Calculated properties

Task: estimate the B2GP-PLYP-D3(BJ)//ωB97X-D3(BJ) result for the dipolar dissociation (DD) channel e + TiH₃ → H⁻ + [TiH₂]⁺ + e (gas phase, rearranged cation) (remark: not checked against measurements).
Answer: E_th (thermochemical, 0 K) 8.78 eV

Q: What does r²SCAN-D4//ωB97X-D3(BJ) give for the gas-phase ion-pair formation e⁻ + GeF4(NMe3) → GeF3(NMe3)⁺ + F⁻ + e⁻ (remark: not checked against measurements)?
A: The E_th (thermochemical, 0 K) is 8.34 eV.

Task: estimate the PBE0-D3(BJ)//ωB97X-D3(BJ) result for electron attachment to an isolated SnCl₃(NSi₂H₆) molecule with dissociation into neutral SnCl₃ and the NSi₂H₆⁻ anion (remark: not checked against measurements).
Answer: E_th (thermochemical, 0 K) 0.31 eV

Q: What does B2GP-PLYP-D3(BJ)//ωB97X-D3(BJ) give for the gas-phase dissociative ionization e⁻ + GeMe2(SiH3) → GeMe(SiH3)⁺ + CH3 + 2 e⁻ (remark: not checked against measurements)?
A: The E_th (thermochemical, 0 K) is 9.87 eV.

Task: estimate the ωB97M-V//ωB97X-D3(BJ) result for the gas-phase ion-pair formation e⁻ + SnH(NH2)3 → Sn(NH2)3⁺ + H⁻ + e⁻ (remark: not checked against measurements; a structure keeps a stray imaginary mode).
Answer: E_th (thermochemical, 0 K) 8.78 eV

Q: What does CCSD(T)//ωB97X-D3(BJ) give for the gas-phase dissociative electron attachment e⁻ + MeNO2 → CH2NO2 + H⁻ (parent molecule: nitromethane) (remark: not checked against measurements)?
A: The E_th (thermochemical, 0 K) is 3.58 eV.

Task: estimate the PBE0-D3(BJ)//ωB97X-D3(BJ) result for the gas-phase dissociative ionization e⁻ + GaMeF2 → GaMeF + F⁺ + 2 e⁻ (remark: not checked against measurements).
Answer: E_th (thermochemical, 0 K) 22.75 eV

Q: What does PBE0-D3(BJ)//ωB97X-D3(BJ) give for the gas-phase dissociative electron attachment e⁻ + SiMe2(iPr) → SiMe2⁻ + iPr (remark: not checked against measurements)?
A: The E_th (thermochemical, 0 K) is 1.89 eV.

Task: estimate the ωB97M-V//ωB97X-D3(BJ) result for the gas-phase dissociative ionization e⁻ + Zr(OiPr)3 → Zr(OiPr)2⁺ + OiPr + 2 e⁻ (remark: not checked against measurements).
Answer: E_th (thermochemical, 0 K) 10.77 eV

Q: What does ωB97M-V//ωB97X-D3(BJ) give for the gas-phase dissociative ionization e⁻ + FeCp(SiH3)(CO) → Fe(SiH3)(CO) + Cp⁺ + 2 e⁻ (remark: not checked against measurements)?
A: The E_th (thermochemical, 0 K) is 11.44 eV.

Q: What does r²SCAN-D4//ωB97X-D3(BJ) give for the gas-phase DEA pathway of SiO(OH) with SiO⁻ as the ionic fragment and OH as the neutral fragment (remark: not checked against measurements)?
A: The E_th (thermochemical, 0 K) is 2.55 eV.

Task: estimate the ωB97M-V//ωB97X-D3(BJ) result for the F-loss channel forming TeF₂⁻ in DEA to gaseous TeF₃ (remark: not checked against measurements).
Answer: E_th (thermochemical, 0 K) 0.95 eV

Task: estimate the r²SCAN-D4//ωB97X-D3(BJ) result for the gas-phase dissociative electron attachment e⁻ + CFCl3 → CFCl2⁻ + Cl (remark: not checked against measurements).
Answer: E_th (thermochemical, 0 K) 1.10 eV

Task: estimate the PBE0-D3(BJ)//ωB97X-D3(BJ) result for the gas-phase ion-pair formation e⁻ + InHMeCl → InHMe⁺ + Cl⁻ + e⁻ (remark: not checked against measurements).
Answer: E_th (thermochemical, 0 K) 6.93 eV

Task: estimate the B2GP-PLYP-D3(BJ)//ωB97X-D3(BJ) result for the gas-phase dissociative ionization e⁻ + Al(SiMe3)Cl2 → AlCl2 + SiMe3⁺ + 2 e⁻ (remark: not checked against measurements).
Answer: E_th (thermochemical, 0 K) 9.23 eV

Q: What does PBE0-D3(BJ)//ωB97X-D3(BJ) give for the gas-phase ion-pair formation e⁻ + AlI3 → AlI2⁺ + I⁻ + e⁻ (remark: not checked against measurements)?
A: The E_th (thermochemical, 0 K) is 7.59 eV.